We ran DFT-r2SCAN on InCu7O4 (C2/m) and found that its min. O–1NN distance is 1.827 Å and its longest O–neighbour distance in the first coordination sphere is 1.857 Å. When Ga2AlSb3 (I-4m2) is calculated with PBE0@PBE, the calculated E_gap is 1.30 eV.